Simulation summary

At the transition-state theory on r2SCAN+rVV10 level, the reaction [C11H19O2]* + HfCl4 → Cl* + [C11H19O2]HfCl3* at a full inhibitor layer of 2,2,6,6-tetramethyl-3,5-heptanedione (enol) (bound by Hthd → C11H19O2* + ½ H2; 1.3 per nm²) on clean (110) facet of W (at a gas pressure of 10 Pa, in a 1.48 nm² simulation cell) (remark: not checked against measurements; from a constrained structure, not a true saddle; the top may be a constrained point on the way into the layer; with estimated vibrations) shows a log10(ν / s⁻¹) of the reaction out of the adsorbed state at 250 °C of 11.6.
According to transition-state theory on r2SCAN+rVV10, the reaction C4H7O2* + H2O → nPrCOOH + OH* at a full inhibitor layer of butanoic acid (bound by nPrCOOH + OH* → C4H7O2* + H2O; 5.0 per nm²) on a-HfO2 with a surface OH coverage of 6.7 per nm² (at a gas pressure of 10 Pa, in a 1.19 nm² simulation cell) (remark: this method missed its lab check on layers' densities and losses; one patch of a glass that a learned potential made; the products lie above the transition state; the saddle covers only an earlier part of the step; the saddle may be that of another motion; the top comes before the co-reactant splits; with estimated vibrations) has a log10(ν / s⁻¹) of the reaction out of the adsorbed state at 250 °C of 15.4 and a log10 of the reactive sticking probability at 250 °C of -9.6.
According to transition-state theory on r2SCAN+rVV10, the reaction O-H* + Ru(cymene)(chd) → O-Ru(chd)(cymene·H)* (Ru(cymene)(chd) = (1,3-cyclohexadiene)(p-cymene)ruthenium) on amorphous MoO3 with an OH density of 4.1 nm⁻², as a model of native Mo oxide (at a gas pressure of 10 Pa, in a 1.46 nm² simulation cell) (remark: this method missed its lab check on sticking probabilities; a lower path may exist; a spin crossing wasn't calculated; a structure isn't fully relaxed; its electronic state is in doubt; one patch of a glass that a learned potential made; with estimated vibrations) has a log10(ν / s⁻¹) of the reaction out of the adsorbed state at 250 °C of 13.1 and a base-10 logarithm of the unimolecular rate constant from the adsorbed state in s⁻¹ at 250 °C of -4.2.
At the transition-state theory on r2SCAN+rVV10 level, the reaction O-[C3H9Si]* + Ru(acac)3 → O-Ru(acac)2* + [C3H9Si]acac (Ru(acac)3 = tris(acetylacetonato)ruthenium) at a full inhibitor layer of (dimethylamino)trimethylsilane (bound by SiMe3(NMe2) + H* → SiC3H9* + C2H7N; 2.8 per nm²), less one molecule per cell, on a-SiO2 with a surface OH coverage of 4.1 per nm² (at a gas pressure of 10 Pa, in a 1.45 nm² simulation cell) (remark: not checked against measurements; a higher saddle may lie on the way; crowded by its periodic images; one patch of a glass that a learned potential made; the slab has a lower form; with estimated vibrations) shows a log10(ν / s⁻¹) of the reaction out of the adsorbed state at 250 °C of 11.0 and a base-10 logarithm of the unimolecular rate constant from the adsorbed state in s⁻¹ at 250 °C of -21.1.
At the transition-state theory on r2SCAN+rVV10 level, the reaction HfCp2Cl2 → Hf(C5H5)2Cl* + Cl* (HfCp2Cl2 = dichlorobis(cyclopentadienyl)hafnium) on bare Co(0001) (0.84 nm² cell, gas at 10 Pa) (remark: this method missed its lab check on sticking probabilities; a higher saddle may lie on the way; crowded by its periodic images; the adsorbed molecule has a nearly broken bond) shows a log10(ν / s⁻¹) of the reaction out of the adsorbed state at 250 °C of 12.0 and a base-10 logarithm of the unimolecular rate constant from the adsorbed state in s⁻¹ at 250 °C of 10.8.
At the transition-state theory on r2SCAN+rVV10 level, the reaction Hf(NMe2)4 → C8H23HfN4* + H* (by C-H scission; Hf(NMe2)4 = tetrakis(dimethylamido)hafnium) at a full inhibitor layer of 1,2-ethanedithiol (bound by ethanedithiol → C2H5S2* + ½ H2; 3.2 per nm²) on clean (0001) facet of Ru (at a gas pressure of 10 Pa, in a 1.57 nm² simulation cell) (remark: not checked against measurements; the inhibitors move aside, over an unknown barrier; with estimated vibrations) shows a log10(ν / s⁻¹) of the reaction out of the adsorbed state at 250 °C of 8.6.
At the transition-state theory on r2SCAN+rVV10 level, the reaction Co(CO)2* + H2 → Co(CO)(H2)* + CO (with the co-reactant's H-H bond parted) on a-Al2O3 (7.2 OH/nm²) bearing O-Co(CO)2* formed by O-H* + CpCo(CO)2 → O-Co(CO)2* + CpH (at a gas pressure of 10 Pa, in a 1.11 nm² simulation cell) (remark: not checked against measurements; a higher saddle may lie on the way; one patch of a glass that a learned potential made; the products lie above the transition state; the saddle covers only an earlier part of the step; the slab has a lower form) shows a log10(ν / s⁻¹) of the reaction out of the adsorbed state at 250 °C of 10.8.
According to transition-state theory on r2SCAN+rVV10, the reaction [C2H5O]* + HfCl4 → Cl* + [C2H5O]HfCl3 at a full inhibitor layer of ethanol (bound by EtOH → C2H5O* + ½ H2; 6.7 per nm²), less one molecule per cell, on clean TiN(100) surface (at a gas pressure of 10 Pa, in a 1.78 nm² simulation cell) (remark: not checked against measurements; from a constrained structure, not a true saddle; the constraint may raise the top; the products lie above the transition state; with estimated vibrations) has a log10(ν / s⁻¹) of the reaction out of the adsorbed state at 250 °C of 11.6 and a base-10 logarithm of the unimolecular rate constant from the adsorbed state in s⁻¹ at 250 °C of 10.0.
According to transition-state theory on r2SCAN+rVV10, the reaction O-H* + Ru(PhEt)(Et-chd) → O-Ru(PhEt)(Et-chd·H)* (Ru(PhEt)(Et-chd) = (1-ethyl-1,4-cyclohexadiene)(ethylbenzene)ruthenium) on wz-CoO(0001) with 5.7 bridging OH nm⁻², as a model of the native oxide on cobalt (at a gas pressure of 10 Pa, in a 1.40 nm² simulation cell) (remark: this method missed its lab check on sticking probabilities; a lower path may exist; crowded by its periodic images; with estimated vibrations) has a log10(ν / s⁻¹) of the reaction out of the adsorbed state at 250 °C of 13.7 and a base-10 logarithm of the unimolecular rate constant from the adsorbed state in s⁻¹ at 250 °C of -0.5.
According to transition-state theory on r2SCAN+rVV10, the reaction InCp → In* + C5H5* (InCp = (cyclopentadienyl)indium) at a full inhibitor layer of (dimethylamino)trimethylsilane (bound by SiMe3(NMe2) → SiC5H14N* + ½ H2; 2.0 per nm²) on clean (110) facet of Mo (at a gas pressure of 10 Pa, in a 1.54 nm² simulation cell) (remark: not checked against measurements; a higher saddle may lie on the way; from a constrained structure, not a true saddle; the inhibitors move aside, over an unknown barrier; the top may be a constrained point on the way into the layer; with estimated vibrations) has a log10(ν / s⁻¹) of the reaction out of the adsorbed state at 250 °C of 12.1 and a base-10 logarithm of the unimolecular rate constant from the adsorbed state in s⁻¹ at 250 °C of 7.0.
At the transition-state theory on r2SCAN+rVV10 level, the reaction Ru(EtCp)2 → Ru(EtCp)* + EtCp* (Ru(EtCp)2 = bis(ethylcyclopentadienyl)ruthenium) on hydroxylated (0001) surface of hexagonal La2O3 with 10.0 OH groups per nm² (at a gas pressure of 10 Pa, in a 1.20 nm² simulation cell) (remark: this method missed its lab check on sticking probabilities; crowded by its periodic images; the saddle covers only part of the step; the slab has a lower form; the surface has many forms, and lower ones may exist; with estimated vibrations) shows a log10(ν / s⁻¹) of the reaction out of the adsorbed state at 250 °C of 12.3 and a base-10 logarithm of the unimolecular rate constant from the adsorbed state in s⁻¹ at 250 °C of -14.2.
According to transition-state theory on r2SCAN+rVV10, the reaction Ru(EtCp)(dmpd) → Ru(dmpd)* + EtCp* (Ru(EtCp)(dmpd) = (2,4-dimethylpentadienyl)(ethylcyclopentadienyl)ruthenium) at a full inhibitor layer of butanethiol (bound by BuSH → C4H9S* + ½ H2; 6.1 per nm²) on clean (111) facet of Cu (at a gas pressure of 10 Pa, in a 1.48 nm² simulation cell) (remark: not checked against measurements; a surface atom is drawn up, over an unknown barrier; from a constrained structure, not a true saddle; its electronic state is in doubt; with estimated vibrations) has a log10(ν / s⁻¹) of the reaction out of the adsorbed state at 250 °C of 13.6 and a base-10 logarithm of the unimolecular rate constant from the adsorbed state in s⁻¹ at 250 °C of -28.9.
At the transition-state theory on r2SCAN+rVV10 level, the reaction O-[C3H9Si]* + MoCl5 → O-MoCl4* + [C3H9Si]Cl at a full inhibitor layer of (dimethylamino)trimethylsilane (bound by SiMe3(NMe2) + H* → SiC3H9* + C2H7N; 3.4 per nm²), less one molecule per cell, on Si(100)-(2×1) surface with one OH and one H per dimer and all OH groups aligned on one side of the row (at a gas pressure of 10 Pa, in a 1.18 nm² simulation cell) (remark: not checked against measurements; an electron may have moved between the precursor and the surface; an unconfirmed saddle; its electronic state is in doubt; with estimated vibrations) shows a log10(ν / s⁻¹) of the reaction out of the adsorbed state at 400 °C of 11.3 and a base-10 logarithm of the unimolecular rate constant from the adsorbed state in s⁻¹ at 400 °C of -4.3.
At the transition-state theory on r2SCAN+rVV10 level, the reaction O-H* + RuO4 → O-RuO3(OH)* on Si0.5Ge0.5(100) terminated with OH on the Si atom and H on the Ge atom of every dimer, on alternate sides of the row (at a gas pressure of 10 Pa, in a 1.22 nm² simulation cell) (remark: this method missed its lab check on sticking probabilities; a lower path may exist; a lower, reacted state exists; an electron probably moves on adsorption; one random arrangement of the alloy; with estimated vibrations) shows a log10(ν / s⁻¹) of the reaction out of the adsorbed state at 250 °C of 12.3 and a base-10 logarithm of the unimolecular rate constant from the adsorbed state in s⁻¹ at 250 °C of 8.5.
At the transition-state theory on r2SCAN+rVV10 level, the reaction Co(C5H5)(CO)* + H2 → CoH(C5H5)(CO)* + H* (with that H on an atom that held the fragment) on amorphous Si3N4 with 4.3 NH2 and 4.3 NH per nm², carrying the product of CoCp(CO)2 → Co(C5H5)(CO)* + CO (at a gas pressure of 10 Pa, in a 1.16 nm² simulation cell) (remark: not checked against measurements; a spin crossing wasn't calculated; from a constrained structure, not a true saddle; its edge-sharing tetrahedra may be unusually reactive; its electronic state is in doubt; one patch of a glass that a learned potential made; the precursor's own reaction is doubtful; the slab has a lower form; with estimated vibrations) shows a log10(ν / s⁻¹) of the reaction out of the adsorbed state at 250 °C of 12.5 and a base-10 logarithm of the unimolecular rate constant from the adsorbed state in s⁻¹ at 250 °C of 8.6.
At the transition-state theory on r2SCAN+rVV10 level, the reaction Ru(EtCp)2 → C14H17Ru* + H* (by C-H scission; Ru(EtCp)2 = bis(ethylcyclopentadienyl)ruthenium) at a full inhibitor layer of butylphosphonic acid (bound by BuPO3H2 + OH* → PC4H10O3* + H2O; 3.8 per nm²), less one molecule per cell, on disordered RuO2 layer on Ru(0001), with 3.8 OH per nm² (a model of ruthenium's native oxide) (1.57 nm² cell, gas at 10 Pa) (remark: not checked against measurements; a higher saddle may lie on the way; an unconfirmed saddle; one patch of a glass that a learned potential made; the reference layer relaxed to a lower form; with estimated vibrations) shows a log10(ν / s⁻¹) of the reaction out of the adsorbed state at 250 °C of 13.5 and a base-10 logarithm of the unimolecular rate constant from the adsorbed state in s⁻¹ at 250 °C of -5.3.